{"compound": "hexagonal ordered TaAs0.4P0.6", "space_group": "P-6m2, No. 187", "system": "Si_{As} center, 1 out of 6", "method": "DFT (r2SCAN)", "remark": "doubtful", "density of electronic states g(E) within roughly 0.4 eV on either side of the Fermi level [states/eV per atom]": 0.279}
{"compound": "trigonal hafnium palladium telluride (HfPdTe4)", "space_group": "P-3m1, No. 164", "system": "Cl_{Te} center (next to 3 Pd), 1 out of 16", "method": "OFR2", "density of electronic states g(E) within roughly 0.4 eV on either side of the Fermi level [states/eV per atom]": 0.387}